Task: estimate the ωB97X-D3(BJ) result for the abstraction NiCl2(g) + GeH3(g) → NiCl(g) + GeH3Cl(g).
Answer: Hirshfeld charge on the Ni in the first product 0.33 e, Ge-Cl distance (new bond in the second product) 2.15 Å, Ge-Cl Mayer bond order (new bond in the second product) 1.01 and Hirshfeld charge on the Ge in the second product 0.33 e